Computed values

Calculations on the initial uptake of bis(ethylcyclopentadienyl)ruthenium with no inhibitor on bare NiAl(110) versus methylated amorphous SiO2 (a model of SiOCH), with 2.8 Si-CH3 and 1.4 OH per nm² (partial pressure of the precursor: 10 Pa) with transition-state theory on rev-vdW-DF2//r²SCAN+rVV10 (no better than guessing on published processes) (remark: this method missed its lab check on sticking probabilities; first steps on ideal surfaces, not a film's selectivity; one patch of a glass that a learned potential made; the slab may have a lower form; this approach missed its lab check on selectivity; uptake on NiAl(110) may be too high; uptake on SiOCH may be too high) yield a decades of uptake selectivity, NiAl(110) over SiOCH, at 250 °C of 13.9 and a decades of uptake selectivity, NiAl(110) over SiOCH, at 350 °C of 11.1. Calculations on the reaction O-H* + Hf(NO3)4 → O-Hf(NO3)3* + HNO3 at a full inhibitor layer of aniline (bound by aniline + OH* → C6H6N* + H2O; 4.2 per nm²), less one molecule per cell, on amorphous HfO2 with 6.7 OH/nm² (cell footprint 1.19 nm², gas pressure set to 10 Pa) with transition-state theory on optB88-vdW//r²SCAN+rVV10 (remark: not checked against measurements; from a constrained structure, not a true saddle; one patch of a glass that a learned potential made; with estimated vibrations) yield an Arrhenius Ea of the reaction from the adsorbed state at 250 °C of 0.40 eV, a log10(k/s⁻¹) from the adsorbed state at 250 °C of 6.2 and a log10 of the reactive sticking probability at 250 °C of -3.0. With transition-state theory on HSE06-D3(BJ)//r²SCAN+rVV10, we obtain for (cyclopentadienyl)tris(dimethylamido)hafnium adsorbed on α-cristobalite SiO2(101) with 4.9 NH2 per nm² (1.63 nm² cell, gas at 10 Pa) (remark: not checked against measurements; the slab has a lower form; the surface is metastable, as it has a lower form) a log10 of the equilibrium fractional coverage of the molecular (non-dissociated) precursor state at 250 °C, ignoring its reactions of -6.7. Calculations on the reaction Si-H* + MoOCl4 → Si-Cl* + MoHOCl3 on Si0.5Ge0.5(100)-(2×1), with one H on each dimer atom (1.22 nm² cell) with r²SCAN+rVV10 (remark: this method missed its lab check on barriers; a higher saddle may lie on the way; a lower path may exist; an electron probably moves on adsorption; one random arrangement of the alloy) yield a barrier height measured from the adsorbed state of 0.86 eV.